At the r2SCAN level, the point defect Se_{N} (site 6 of 6) in HfZr₄TiN₆ (#99) (1 in every 24 substituted) shows a density of states within about 0.4 eV of the Fermi level of 0.357 states/eV per atom.
According to r2SCAN+SOC, the point defect Ge_{C} in YbNi₂B₂C (#139) (1 in every 5 substituted) has a density of states within about 0.4 eV of the Fermi level of 1.558 states/eV per atom.